Compound	Space group	Theory	Electron effective mass [m_e]
SrZnBe2F8	C2/m	r2SCAN	0.62
ordered Mg0.5Hg0.5Cl2	C2/m	r2SCAN+rVV10	0.48
KBaOF	R3m	r2SCAN	0.50
Ba5Bi5O13	C2	r2SCAN	0.87
Sr17Ge6N14	P-1	r2SCAN	0.22
BaLa2TiN4 (barium lanthanum titanium nitride)	Cmcm	r2SCAN	0.55
C2H6KN4O4P	Fdd2	r2SCAN+rVV10	10.00
Ag2MgZr2F14 (silver magnesium zirconium fluoride)	C2/m	r2SCAN	4.80
RbNaInBr3	P21/m	r2SCAN+rVV10	1.00
Au2GeTe2	P21/c	r2SCAN+rVV10	0.47
C8H10N6O2	P21/c	r2SCAN+rVV10	19.00
BaY2GeN4	Cmcm	r2SCAN	0.42
C20H17ClN2O4	P1	r2SCAN+rVV10	18.00
SnGe2Se3	P21/m	r2SCAN+rVV10	0.21
RbYMo2O8 (rubidium yttrium molybdenum oxide)	P-3m1	r2SCAN	1.70
CsK2InP2	Ibam	r2SCAN+rVV10	0.23
TiP4O12	C2/c	r2SCAN	5.30
Ba3As4 (barium arsenide)	Fdd2	r2SCAN+rVV10	0.71
Rb3Nd2SmTe6 (rubidium neodymium samarium telluride)	C2/m	r2SCAN+rVV10	0.49
monoclinic cesium bisulfate	-	r2SCAN	0.51
Be2GeSiP4	I-4	r2SCAN	0.37
Cs3AsO3	P213	r2SCAN+rVV10	1.10
C17H8Fe2O5	P-1	r2SCAN+rVV10	15.00
langasite-type La3Ga5HfO14	-	r2SCAN	0.45